First-principles data

According to r2SCAN+rVV10, Sc5Cu9Se12 [P31m] has a formation energy per atom of -1.0 eV/atom.

At the r2SCAN+rVV10 level, Ga2LiAsSe2 [I-4m2] shows a magnetic moment of 0.0 μB/atom.

According to r2SCAN+U with independent particles and r2SCAN+U's gap, where absorption reaches 1 per μm, Fe3O4 [P41] (remark: by direct transitions alone, 0.10 eV above the indirect gap) has an E(α = 1 μm⁻¹) of 1.16 eV.

According to r2SCAN+U, Mo2O5 [Cmm2] has a formation energy per atom of -1.9 eV/atom.

At the Boltzmann equation in PET-MAD, on a structure that the potential relaxed and DFT didn't level, SrCaO2 [R-3m] (temperature: 300) shows a relative coherence contribution to the lattice thermal conductivity at room temperature (BTE, machine-learned potential) of 2.78 %, a fractional four-phonon scattering rate Γ4/Γ_tot of heat-carrying phonons at room temperature from the Boltzmann transport equation (BTE) using an ML interatomic potential of 7.7 %, a phonon mean-free-path at a normalised accumulated thermal conductivity of 0.5 at room temperature (Peierls–Boltzmann equation, ML interatomic potential) of 27.0 nm, a BTE-calculated a-axis lattice thermal conductivity κL at room temperature using a machine learning potential (MLP) of 8.35 W m⁻¹ K⁻¹, a κL along b at room temperature (BTE, MLIP) of 8.35 W m⁻¹ K⁻¹ and a c-axis phonon thermal conductivity κph at room temperature (Boltzmann transport equation, MLFF) of 7.80 W m⁻¹ K⁻¹.

At the HSE06 level, Bi2Y2O7 [P2_1] shows a calculated band gap of 2.4 eV.

At the PBEsol level, Ru3V [Pm-3m] shows a magnetic moment of 0.0 μB/atom.

According to r2SCAN, a Zr3S4(111) slab [Cmmm] has a surface energy σ of 0.8 J m⁻².